Computed values

compound  system  functional  remark  V_2 − V_1 (mean electrostatic potential at each layer's atoms, layers numbered from the bottom) [mV]  V_3 − V_2 (mean electrostatic potential at each layer's atoms, layers numbered from the bottom) [mV]
a 3-layer stack of WSe2 in AbA CaC AcA stacking  sites lettered from the bottom, anions in capitals  HSE06 on r2SCAN+rVV10 geometries  not checked against measurements  51.0  -6.9